First-principles data

Q: What does HSE06 give for the (110) surface of BeZnS2 (I-42d) (3.6 Å film)?
A: The ionization potential is 7.29 eV.